Computed values

Calculations on the reaction Mo((CH3)3CN)2(N(CH3)2)2* + H* → Mo((CH3)3CN)2(N(CH3)2)* + HN(CH3)2* on Mo(110) with harmonic transition-state theory on r²SCAN+rVV10//rev-vdW-DF2 (remark: the same calculation in rev-vdW-DF2 missed its lab check on barriers; only an estimate, as no saddle converged) yield a log10 of the forward rate constant in s⁻¹ at 200 °C, per site at unit coverages of -5.8, a log10 of the forward rate constant in s⁻¹ at 300 °C, per site at unit coverages of -2.4, a log10 of the forward rate constant in s⁻¹ at 400 °C, per site at unit coverages of 0.0 and a common logarithm of the rate constant of the back reaction in s⁻¹ per site, at 300 °C and unit coverages of -5.4.
Calculations on the reaction O-H* + MoO2Cl2 → O-MoO2Cl* + HCl at a full inhibitor layer of iodoethane (bound by EtI + H* → C2H5* + HI; 4.5 per nm²), less one molecule per cell, on a-Al2O3 with a surface OH coverage of 7.2 per nm² (at a gas pressure of 10 Pa, in a 1.11 nm² simulation cell) with transition-state theory on HSE06-D3(BJ)//r²SCAN+rVV10 (remark: not checked against measurements; one patch of a glass that a learned potential made; the slab has a lower form; with estimated vibrations) yield a log10 of the site-normalized net reaction rate in s⁻¹ at 250 °C, with competing channels neglected of 3.4, a log10 of the site-normalized net reaction rate in s⁻¹ at 400 °C, with competing channels neglected of 2.5 and a log10 of the site-normalized net reaction rate in s⁻¹ at 550 °C, with competing channels neglected of 1.9.
With DFT-r2SCAN, we obtain for vacancy-mediated migration of Mo in RuAl (ruthenium aluminide) (space group Pm-3m, #221) (Al-site substitutional–vacancy pair, vacancy also on the Al site) a q_Bader(Mo) at the transition state of 0.85 e, a Mo magnetic moment at the saddle point of 0.0 μ_B, a defect relaxation volume in the saddle-point configuration of 3.4 Å3 and a shortest Mo-Ru interatomic distance at the saddle point of 2.32 Å.
Calculations on Al at an interstitial site in wurtzite gallium nitride (space group P6_3mc, #186) (each chemical potential set to the energy per atom of the pure element) with DFT-HSE06 (remark: a lower state may be missing; not checked against measurements) yield a defect formation energy E^f for a mid-gap Fermi level of 3.51 eV, an energetically most favorable charge state, Fermi level halfway between VBM and CBM of 3 e, a defect formation energy ΔH_D,q (q = +3, E_F = E_V) of -1.30 eV and a defect formation energy ΔH_D,q (q = +1, E_F = E_V) of 3.61 eV.
With PBE0-D3(BJ)/SMD//B3LYP-D4, we obtain for the cleavage of the Ge-H bond in Ge(OH)3-H by aqueous F⁻ (3 extra explicit H2O, [etchant] = 1 M, associative pathway) (remark: this method missed its lab check) a Gibbs energy ΔG of the post-reactive complex relative to the reactants at infinite separation (25 °C) of 8.6 kJ mol⁻¹.
With DFT-r2SCAN, we obtain for FE-phase HfO2 (Pca21) with [Y] = 6.25% of cation sites, compensating [V_O] = 1.56% of O sites and the dopants filling consecutive cation c-planes one by one (zero external stress, Hf30Y2O63 periodic cell, one domain, index 1 for the long axis and 3 for the polar axis, pointing along P relative to fluorite) (remark: not checked against measurements) a piezoelectric modulus d33 of -1.6 pm/V, a piezoelectric modulus d31 of -3.1 pm/V, a piezoelectric modulus d32 of -2.0 pm/V, a piezoelectric modulus d15 of -2.7 pm/V, a piezoelectric modulus d24 of 6.8 pm/V and a d33,f with in-plane substrate clamping, along c of -3.14 pm/V.
With DFT-r2SCAN, we obtain for cadmium-doped Hf0.5Zr0.5O2 in the polar Pca2_1 phase, Cd on 6.25% of cation sites with compensating V_O on 3.12% of O sites (zero external stress, one Hf15Zr15Cd2O62 SQS supercell, one domain, index 1 for the long axis and 3 for the polar axis, pointing along P relative to fluorite) (remark: not checked against measurements) a piezoelectric stress coefficient e33 of -0.99 C/m², a piezoelectric stress coefficient e31 of -1.29 C/m², a piezoelectric stress coefficient e32 of -1.48 C/m², a piezoelectric stress coefficient e15 of -0.16 C/m² and a piezoelectric stress coefficient e24 of 0.57 C/m².
Calculations on NH2NH on the (111) surface of rhodium precovered with 4.0 NH species per nm² (1.01 nm² surface supercell) with rev-vdW-DF2 (remark: this method missed its lab check on clean surfaces) yield a formation energy relative to NH3(g) and H2(g) of 0.94 eV and a ΔΔE_ads vs. clean surface (positive = weaker binding) of 0.49 eV.
With transition-state theory on r²SCAN+rVV10, we obtain for the reaction Hacac → acac* + H* (by O-H scission; Hacac = acetylacetone (enol)) on a-Ta2O5 with a surface OH coverage of 4.7 per nm² (at a gas pressure of 10 Pa, in a 1.27 nm² simulation cell) (remark: this method missed its lab check on sticking probabilities; one patch of a glass that a learned potential made; the product can fall back, so it assumes a further step that takes 1 s; the product is barely a minimum; the slab has a lower form; with estimated vibrations) a log10 of the site-normalized net reaction rate in s⁻¹ at 150 °C, with competing channels neglected of -2.4, a log10 of the site-normalized net reaction rate in s⁻¹ at 250 °C, with competing channels neglected of -4.4, a log10 of the site-normalized net reaction rate in s⁻¹ at 350 °C, with competing channels neglected of -6.1 and a log10 of the site-normalized net reaction rate in s⁻¹ at 450 °C, with competing channels neglected of -7.4.
With ωB97X-D3(BJ), we obtain for gaseous SiHF2Cl⁻ (doublet, anion of: chlorodifluorosilane) (remark: the ion is at best metastable) a ZPVE of 0.386 eV, a lowest harmonic vibrational wavenumber of 172 cm-1 and a max. harmonic vib. freq. of 2120 cm-1.
Calculations on Si-site Bi in alpha-quartz silica (space group P3_221, #154) (M_tot = 0 μ_B at q = +1, M_tot = 1 μ_B at q = 0) with DFT-r2SCAN (remark: such values missed their lab check) yield a PL FWHM (0 K, electron capture, initial charge +1) of 0.52 eV.
With r²SCAN with semicore states, we obtain for an O atom (bonded to 4 In at 2.16 to 2.26 Å) in amorphous In-Ga-Zn oxide (In:Ga:Zn = 4:2:3) (defect-free, quenched sample 2) (remark: such values missed their lab check; a learned potential made the glass) a ¹⁷O NMR quadrupolar coupling parameter C_Q of 2.43 MHz.
With DFT-r2SCAN, we obtain for Si3Ge:Al (P-4m2, [Al] = 3.8×10²⁰ cm⁻³, 1.04% of Si sites) (ordered alloy, periodic array of neutral dopants, site beside 2 Si and 2 Ge, at the undoped r2SCAN lattice, site symmetry mm2, no spin-orbit coupling) (remark: the same calculation in HSE06 missed its lab check; another form is close in energy, and other methods may prefer it) a calculated ΔE_g on doping (host-like band edges) of -0.045 eV.
With r²SCAN+rVV10, we obtain for a full inhibitor layer of 2,2,6,6-tetramethyl-3,5-heptanedione (enol) (bound by Hthd + NH2* → C11H19O2* + NH3) on amorphous Si3N4 surface with 4.3 NH2 nm⁻² and 4.3 NH nm⁻² (1.16 nm² supercell, coverage of 1.7 molecules/nm²) (remark: one patch of a glass that a learned potential made; the slab has a lower form; this layer may not form) an average O-Si bond length to the surface of 1.68 Å, a mean Bader charge of the largest adsorbed fragment of a molecule of -0.89 e and a change in cell dipole moment relative to the uninhibited surface, positive with the positive end outward of 0.13 e Å.
Calculations on La2Ir3Ge5 (space group Ibam) (r2SCAN structure, axes c < a < b) with r²SCAN + Boltzmann transport with a constant relaxation time (remark: this method missed its lab check on Hall coefficients for a constant mean free path) yield a normal Hall coefficient at 295 K (low field along a, negative for n-type conduction) of 4.81 ×10⁻¹⁰ m³/C, an ordinary Hall coefficient for B ∥ b and ω_cτ ≪ 1 at 295 K (R_H < 0 for electrons) of -0.238 ×10⁻¹⁰ m³/C, an ordinary part of the weak-field Hall coefficient at 295 K for H//c (R_H < 0 if electron-like) of 16.0 ×10⁻¹⁰ m³/C and an orientation-averaged normal Hall coefficient at 295 K (low field, negative for n-type conduction) of 6.87 ×10⁻¹⁰ m³/C.
Calculations on single Ag adatom on a free-standing pristine GaS monolayer (as adsorbed, periodic sheet model with 64 atoms) with HSE06+rVV10 on r²SCAN+rVV10 geometries yield a HOMO energy relative to the vacuum level on the atom's side of -4.25 eV and a LUMO level, with the atom-side vacuum level as zero of -3.59 eV.
Calculations on interstitial H in amorphous InGaZnO4 of low density (5.53 g/cm³) (168-atom sample no. 3, Fermi level at the conduction band minimum, against ½H2) with DFT-HSE06 (remark: a learned potential made the glass; not checked against measurements; includes a lasting rearrangement of the glass) yield a defect formation energy at the lowest-energy site (q = -1, OH beside two trapped electrons) of -0.04 eV.
Calculations on the removal of one surface atom as SiCl3(g) on (2×1)-reconstructed Si(100) carrying one H on every dimer atom and 3.4 adsorbed HCl/nm² (surface unit cell of 1.18 nm²) with HSE06//r²SCAN+rVV10 (remark: not checked against measurements; a rebuilt layer, which a real surface needn't reach; an upper bound) yield a lowest-energy removal cost among the sites examined, any ligands taken off the surface of 2.63 eV.
With ωB97M-V//ωB97X-D3(BJ), we obtain for the gas-phase dissociative ionization e⁻ + Al(CH2SiMe3)Cl2 → Al(CH2SiMe3)Cl + Cl⁺ + 2 e⁻ (remark: not checked against measurements) a thermochemical reaction threshold ΔE(0 K) of 18.18 eV.
Calculations on one Ne atom in hydrogenated amorphous silicon nitride (SiN:H) with 20% H (modelled as Si44N62H26) (at one cell's bottleneck, in a ring of 9 Si and 9 N atoms, centred 1.67 Å from the nearest atom of the undisturbed glass, closest contact Ne to H 2.04 Å, at the transition state) with r²SCAN+rVV10 (remark: the glass is a bond-switching model) yield a neon partial charge from Bader analysis of -0.04 e, a Δr_max of the host atoms of 0.42 Å and a glass deformation energy E_def of 0.16 eV.
With r²SCAN-D4//PBE0-D3(BJ), we obtain for the gas-phase reaction SiBr2 → SiBr + Br a molar reaction enthalpy at 298 K of 361.6 kJ mol⁻¹.
Calculations on the reaction Si2H6* → SiH3SiH2* + H* on Ru(0001) precovered with 1.9 acac per nm² (1.59 nm² cell, acac: acetylacetonate) with harmonic transition-state theory on rev-vdW-DF2 (remark: this method missed its lab check on clean surfaces' barriers; an adsorbate has partly split; an adsorbed state may be short-lived) yield a common logarithm of the rate constant of the back reaction in s⁻¹ per site, at 300 °C and unit coverages of 12.1.
Calculations on S substituting for Co at the Σ5 (310)[001] symmetric tilt grain boundary in fluorite CoSi2 (solute coverage 1.12 atoms/nm²) with LAK + Landauer transport (remark: the same calculation in r2SCAN missed its lab check on pure metals' clean boundaries; a lower structure may exist; a lower, rearranged form isn't counted; may not be converged) yield a solute-induced increase in specific grain boundary resistance of -0.17 fΩ m², a RA of 2.31 fΩ m², a mean electron reflection probability of 64.5 % and a Landauer conductance per unit area of 0.2795 ×10¹⁵ S/m².
With PBE0-D3(BJ) on r²SCAN+rVV10 geometries, we obtain for the reaction Si-H + H2O → Si-OH + H2 of one molecule with one Si-H bond in hydrogenated amorphous silicon carbonitride (SiCN:H) with 21% H (modelled as Si46N32C26H28) (mean over 3 typical bonds) (remark: the same calculation in r2SCAN+rVV10 missed its lab check on reaction energies; the glass is a bond-switching model; this glass's gap and easiest reactions may be those of defects; many such bonds gave no path) an energy change on reaction (starting from the free gas and the empty glass, by-product lost to the gas phase, negative if energetically favoured) of -0.74 eV.